Calculated properties

rSCAN run on trigonal ZnMgO2 (P3m1), +3% uniaxial strain along [11-20] (remark: doubtful) finished: hole mass (harmonic mean over directions) = 0.858 m_e
GGA-PBEsol run on triclinic AlGaCdSe2TeS (P1) (remark: doubtful) finished: hole mass (harmonic mean over directions) = 0.417 m_e
PBEsol+D3 run on orthorhombic C6H5I2N (P2_12_12_1), -1% biaxial strain in the (010) plane finished: hole mass (harmonic mean over directions) = 5.583 m_e
GGA-PBEsol run on monoclinic SnLi2GeO4 (Cm) (remark: doubtful) finished: hole mass (harmonic mean over directions) = 1.200 m_e